DFT results

Ca5AgCl12 (#12) was studied in r²SCAN+rVV10, where its Curie Weiss temperature equals 1.2 K.